Calculations on simple hexagonal Si with rSCAN yield a density of states within about 0.2 eV of the Fermi energy of 0.346 states/eV per atom and a mean carrier speed at the Fermi energy of 15.17 10⁵ m/s.